formula & system & method & remark & quadrupole coupling C_Q of ¹⁷O [MHz] \\
\hline
amorphous InGaZnO$_4$ quenched at 270 K/ps & O atom (bonded to 2 Ga and 1 Zn at 1.84 to 1.92 Å), no defects, quench #7 & LAK on r²SCAN geometries & such values missed their lab check; a learned potential made the glass; the sign means little, as η is near 1 & 4.10 \\